{"formula": "bare Rh(111) slab", "case": "reaction MoCl5 → MoCl4* + Cl* at a full inhibitor layer of aniline (bound by aniline → C6H6N* + ½ H2; 3.0 per nm²), less one molecule per cell,, 10 Pa gas pressure, 0.99 nm² cell", "xc": "transition-state theory on r²SCAN+rVV10", "remark": "not checked against measurements; other bonds change too; r2SCAN+rVV10's magnetism here may be an artefact; the inhibitors move aside, over an unknown barrier; the product can fall back, so it assumes a further step that takes 1 s; with estimated vibrations", "common logarithm of the net per-site reaction rate in s⁻¹ at 250 °C, competition from other reactions ignored": 2.8, "common logarithm of the net per-site reaction rate in s⁻¹ at 400 °C, competition from other reactions ignored": 2.3, "common logarithm of the net per-site reaction rate in s⁻¹ at 550 °C, competition from other reactions ignored": 2.0}
{"formula": "bare W(110) slab", "case": "reaction [C4H9S]* + MoCl5 → Cl* + [C4H9S]MoCl4 at a full inhibitor layer of butanethiol (bound by BuSH → C4H9S* + ½ H2; 6.1 per nm²), less one molecule per cell,, 10 Pa gas pressure, 1.48 nm² cell", "xc": "transition-state theory on optB88-vdW//r²SCAN+rVV10", "remark": "not checked against measurements; from a constrained structure, not a true saddle; the adsorbed precursor is ionized, so this holds only at about one per cell; the reference layer relaxed to a lower form; the top may be a constrained point on the way into the layer; with estimated vibrations", "log10 of the surface reaction rate constant relative to the adsorbed state, k in s⁻¹, T = 400 °C": 3.4}
{"formula": "amorphous Al2O3 with 7.2 OH per nm² plus the O-MoOF3* groups left by O-H* + MoOF4 → O-MoOF3* + HF", "case": "reaction MoOF3* + H2 → MoHOF2* + HF, simulation cell cross-section 1.11 nm²", "xc": "rev-vdW-DF2//r²SCAN+rVV10", "remark": "not checked against measurements; a lower path may exist; one patch of a glass that a learned potential made; the slab has a lower form", "activation barrier relative to the adsorbed state [eV]": 1.33, "TS energy relative to separated reactants [eV]": 1.25}
{"formula": "aminated monoclinic HfO2(001) with 3.8 × 10¹⁴ cm⁻² bridging NH2 and 3.8 × 10¹⁴ cm⁻² bridging OH", "case": "reaction N-H* + Hf(NMe2)4 → N-Hf(NMe2)3* + HNMe2 (Hf(NMe2)4 = tetrakis(dimethylamido)hafnium), simulation cell cross-section 1.06 nm²", "xc": "r²SCAN+rVV10", "remark": "the slab has a lower form", "newly formed Hf-N bond length in the product [angstrom]": 2.12}
{"formula": "bare TiN(100)", "case": "reaction C2H5S* → C2H5* + S* at a full inhibitor layer of diethyl disulfide (bound by Et2S2 → 2 C2H5S*; 2.8 per nm²), 1.78 nm² cell", "xc": "r²SCAN+rVV10", "d_TS(S–C) of the bond cleaved in the reaction [angstrom]": 2.47, "TS imaginary frequency (lower bound) [cm⁻¹]": 371}
{"formula": "methyl-terminated amorphous SiO2 with residual OH (2.8 Si-CH3 and 1.4 OH per nm²), a model of SiOCH", "case": "reaction O-[C3H9Si]* + Ir(MeCp)(chd) → O-Ir(chd)* + [C3H9Si]MeCp (Ir(MeCp)(chd) = (1,3-cyclohexadiene)(methylcyclopentadienyl)iridium) at a full inhibitor layer of (dimethylamino)trimethylsilane (bound by SiMe3(NMe2) + H* → SiC3H9* + C2H7N; 0.7 per nm²), 10 Pa gas pressure, 1.45 nm² cell", "xc": "transition-state theory on rev-vdW-DF2//r²SCAN+rVV10", "remark": "not checked against measurements; a higher saddle may lie on the way; one patch of a glass that a learned potential made; the slab may have a lower form; with estimated vibrations", "log10 of the surface reaction rate constant relative to the adsorbed state, k in s⁻¹, T = 250 °C": -18.2}
{"formula": "native oxide of molybdenum, modeled as amorphous MoO3 with 4.1 OH per nm²", "case": "reaction O-H* + MoO2Cl2 → O-MoO2Cl* + HCl at a full inhibitor layer of pyridine (bound by pyridine → C5H4N* + H*; 2.0 per nm²), less one molecule per cell,, 10 Pa gas pressure, 1.46 nm² cell", "xc": "transition-state theory on optB88-vdW//r²SCAN+rVV10", "remark": "not checked against measurements; a lower path may exist; from a constrained structure, not a true saddle; its electronic state is in doubt; one patch of a glass that a learned potential made; the constraint may raise the top; with estimated vibrations", "Arrhenius activation energy of the surface reaction starting from the adsorbed state at 400 °C [eV]": 1.09, "log10 of the surface reaction rate constant relative to the adsorbed state, k in s⁻¹, T = 400 °C": 5.1}
{"formula": "Si(100)-(2×1), with one H on each dimer atom", "case": "reaction Si-H* + Hf(OiPr)4 → Si-OiPr* + HfH(OiPr)3 (Hf(OiPr)4 = tetraisopropoxohafnium), 2.36 nm² cell, gas at 10 Pa", "xc": "transition-state theory on rev-vdW-DF2//r²SCAN+rVV10", "remark": "not checked against measurements", "Arrhenius desorption energy E_des of the gaseous product, T = 250 °C [eV]": 0.89, "log10 k_des (k_des in s⁻¹) for the gaseous product at 250 °C": 11.1}
{"formula": "molybdenum (110) surface with an ordered (2×1) oxygen adlayer in three-fold hollows at half-monolayer coverage", "case": "(cyclopentadienyl)tris(dimethylamido)hafnium adsorbed, 10 Pa gas pressure, 1.12 nm² cell", "xc": "transition-state theory on rev-vdW-DF2//r²SCAN+rVV10", "remark": "not checked against measurements; crowded by its periodic images", "log₁₀ of the equilibrium fractional surface coverage of the undissociated molecule at 250 °C, reactions excluded": -6.5}
{"formula": "hydroxylated h-La2O3(0001) with 10.0 OH nm⁻²", "case": "reaction O-H* + Hf(NMe2)4 → O-Hf(NMe2)3* + HNMe2 (Hf(NMe2)4 = tetrakis(dimethylamido)hafnium) at a full inhibitor layer of butanethiol (bound by BuSH + OH* → C4H9S* + H2O; 5.8 per nm²), less one molecule per cell,, simulation cell cross-section 1.20 nm²", "xc": "ωB97M-V//r²SCAN+rVV10", "remark": "not checked against measurements; from a constrained structure, not a true saddle; the slab has a lower form; the surface has many forms, and lower ones may exist", "TS energy relative to separated reactants [eV]": 4.12, "activation barrier relative to the adsorbed state [eV]": 5.01, "ΔE_TS = E_TS(with inhibitor) − E_TS(without inhibitor), best site on each surface [eV]": 5.77}
{"formula": "β-Si3N4(0001) (surface coverage per nm²: 6.0 Cl, 6.0 NH)", "case": "RuO4 adsorbed, simulation cell cross-section 1.50 nm²", "xc": "transition-state theory on r²SCAN+rVV10", "remark": "not checked against measurements", "decadic logarithm of the molecular desorption rate constant in s⁻¹ at 150 °C": 12.9}
{"formula": "a-TiO2/O-Mo(PhEt)(PhEt·H)* with 4.1 OH nm⁻², formed via O-H* + Mo(PhEt)2 → O-Mo(PhEt)(PhEt·H)*", "case": "reaction Mo(PhEt)(PhEt·H)* + H2 → Mo(PhEt·H)(H2)* + PhEt (with the co-reactant's H-H bond parted), 10 Pa gas pressure, 1.46 nm² cell", "xc": "transition-state theory on optB88-vdW//r²SCAN+rVV10", "remark": "not checked against measurements; a higher saddle may lie on the way; a lower path may exist; an unconfirmed saddle; from a constrained structure, not a true saddle; its electronic state is in doubt; one patch of a glass that a learned potential made; the precursor's own reaction is doubtful", "common logarithm of the net per-site reaction rate in s⁻¹ at 150 °C, competition from other reactions ignored": -11.3, "common logarithm of the net per-site reaction rate in s⁻¹ at 250 °C, competition from other reactions ignored": -8.4, "common logarithm of the net per-site reaction rate in s⁻¹ at 350 °C, competition from other reactions ignored": -6.4, "common logarithm of the net per-site reaction rate in s⁻¹ at 450 °C, competition from other reactions ignored": -4.9}
{"formula": "amorphous WO3 with 4.1 OH per nm² (a model of tungsten's native oxide)", "case": "reaction Ru(PhEt)(Et-chd) → Ru(PhEt)* + Et-chd (Ru(PhEt)(Et-chd) = (1-ethyl-1,4-cyclohexadiene)(ethylbenzene)ruthenium), 1.46 nm² cell, gas at 10 Pa", "xc": "transition-state theory on HSE06-D3(BJ)//r²SCAN+rVV10", "remark": "r2SCAN+rVV10 missed its lab check on sticking probabilities; a lower path may exist; an electron probably moves on adsorption; an upper limit; crowded by its periodic images; from a constrained structure, not a true saddle; its electronic state is in doubt; one patch of a glass that a learned potential made; the adsorbed molecule is an ion; with estimated vibrations", "common logarithm of the net per-site reaction rate in s⁻¹ at 150 °C, competition from other reactions ignored": -3.6, "common logarithm of the net per-site reaction rate in s⁻¹ at 250 °C, competition from other reactions ignored": -3.2, "common logarithm of the net per-site reaction rate in s⁻¹ at 350 °C, competition from other reactions ignored": -3.0, "common logarithm of the net per-site reaction rate in s⁻¹ at 450 °C, competition from other reactions ignored": -2.7}
{"formula": "H-terminated Ru(0001) with one H atom in every fcc hollow", "case": "reaction MoOCl4 → MoCl4* + O*, simulation cell cross-section 1.01 nm²", "xc": "r²SCAN+rVV10", "remark": "this method missed its lab check on barriers", "TS energy relative to separated reactants [eV]": 0.71}
{"formula": "bare β-Mo2N(001)", "case": "reaction HfCl4 → HfCl3* + Cl*, 10 Pa gas pressure, 1.44 nm² cell", "xc": "transition-state theory on optB88-vdW//r²SCAN+rVV10", "remark": "r2SCAN+rVV10 missed its lab check on sticking probabilities; its electronic state is in doubt; r2SCAN+rVV10's magnetism here may be an artefact; the product is barely a minimum; the slab has a lower form", "log10 of the reverse rate constant in s⁻¹ at 250 °C": 12.7}
{"formula": "Ru(0001) surface covered by disordered RuO2 with 3.8 OH/nm² (Ru native-oxide model)", "case": "reaction MoCl5 → MoCl4* + Cl* at a full inhibitor layer of acetylacetone (enol) (bound by Hacac + OH* → C5H7O2* + H2O; 2.5 per nm²), less one molecule per cell,, 10 Pa gas pressure, 1.57 nm² cell", "xc": "transition-state theory on r²SCAN+rVV10", "remark": "not checked against measurements; a structure isn't fully relaxed; its electronic state is in doubt; one patch of a glass that a learned potential made; the product can fall back, so it assumes a further step that takes 1 s; with estimated vibrations", "common logarithm of the net per-site reaction rate in s⁻¹ at 250 °C, competition from other reactions ignored": 2.4, "common logarithm of the net per-site reaction rate in s⁻¹ at 400 °C, competition from other reactions ignored": 2.0, "common logarithm of the net per-site reaction rate in s⁻¹ at 550 °C, competition from other reactions ignored": -0.2}